r²SCAN on HSE06 geometries predicts that Re on Si's site in diamond cubic Si in Fd-3m (charge 0, spin 1/2, about D2d symmetry, nucleus: Si with 4 Si at 2.35 to 2.36 Å, 3.86 Å from the atom with the most spin, mean of 8 alike) (remark: a mean over unlike nuclei or directions; the isotropic part lacks core polarization) has a ²⁹Si a_iso of -18.4 MHz and an anisotropic ²⁹Si hyperfine constant b (A∥ = a + 2b) of -2.30 MHz. DD-PBE0 on HSE06 geometries predicts that the (V(Ga) + Si(Ga)) complex in InGaZnO4 in P2/m, no. 10 (Ga and Zn ordered in rows, charge -1, spin 1/2, about C1 symmetry, nucleus: Si with 4 O at 1.60 to 1.68 Å, part of the defect, 5.35 Å from the atom with the most spin) (remark: this charge is never the stable one; the isotropic part lacks core polarization) has a ²⁹Si a_iso of 0.02 MHz and an anisotropic ²⁹Si hyperfine constant b (A∥ = a + 2b) of -0.09 MHz. r²SCAN on HSE06 geometries predicts that the (V(Si) + V(C)) complex in zinc-blende SiC (3C polytype, charge 0, spin 1, about C3v symmetry, nucleus: Si with 4 C at 1.88 to 1.89 Å, 4.72 Å from the atom with the most spin, mean of 3 alike) (remark: the isotropic part lacks core polarization) has a ²⁹Si a_iso of 0.97 MHz and an anisotropic ²⁹Si hyperfine constant b (A∥ = a + 2b) of -0.08 MHz. PBEsol on HSE06 geometries gives the Ge(N) defect in beta-Si3N4 in P63/m, no. 176 (charge -2, spin 1/2, on the N site with 3 Si at a mean 1.74 Å, about Cs symmetry, nucleus: Si with 4 N at 1.72 to 1.74 Å, 4.54 Å from the atom with the most spin) (remark: this charge is never the stable one; the isotropic part lacks core polarization) a ²⁹Si a_iso of -67.7 MHz and an anisotropic ²⁹Si hyperfine constant b (A∥ = a + 2b) of -3.44 MHz.